rSCAN run on Al4P3As (Amm2), -1.2% [010] uniaxial strain finished: conduction-band effective mass = 0.31 m_e
TPSS run on Mo2K3O7Br (P6_3/mmc) (remark: doubtful) finished: conduction-band effective mass = 3.51 m_e